Simulation summary

Crystal, Symmetry, Case, Method, Result, expt.
alpha-GeSe, "Pnma, No. 62", "(100) in-plane biaxial strain of +2%, no out-of-plane cell relaxation", rVV10, strain energy 5.388 meV per atom; mean in-plane normal stress in the tension-positive convention 1.624 GPa, -
HfTi5N6, P-31m, on the lattice of HfMo5N6, DFT-PBEsol, density of states within about 0.4 eV of the Fermi energy 0.595 states/eV per atom, -
La2AlInGeSi, Imm2, +0.75% uniaxial strain along [100], PET-OMat-S (machine-learned potential), volume per atom 24.8 A^3/atom, -
ErAs, Fm-3m, -, SevenNet-0 (machine-learned potential), E_form -1.51 eV per atom, formation enthalpy = -75.6 kcal/mol (NaCl structure)